formula; space group; method; remark; computed electronic band gap [eV]
RbNa2B3O6; C2/c; HSE06; -; 5.66
hexagonal CsNdO₂ (cesium neodymium oxide); P6₃/mmc, no. 194; HSE06; 4f levels left out; 4.23